At the HSE06 level, interstitial H near the interface of amorphous HfO2 on amorphous Al2O3 (1.1 Å into the amorphous Al2O3 from interface 1, bonded to 1 O at charge +1, bonded to 1 Al + 1 Hf at charge -1) (remark: one site in one model; this method missed its lab check) shows an isotropic hyperfine coupling constant A_iso of the 1H nucleus with the most spin density, charge state 0 of 1341.2 MHz.
According to HSE06+D3(BJ), interstitial hydrogen near the interface between amorphous HfO2 and monolayer WS2 (4.3 Å deep in the a-HfO2 layer measured from interface 1, with bonds to 1 Hf and 1 O when charged +1, and to 2 Hf when charged -1) (remark: one site in one model; this method missed its lab check) has an isotropic hyperfine coupling constant A_iso of the 1H nucleus with the most spin density, charge state 0 of 998.2 MHz.